Compound & Space group & Method & Bulk modulus B [GPa] \\
\hline
hexagonal TaTiCo$_{6}$ & P-6m2, No. 187 & MACE-MPA-0 (machine-learned potential) & 206 \\